compound; symmetry; functional; volume [Å³/atom]
RaCO3 (radium carbonate); Pmmn; r2SCAN; 14.3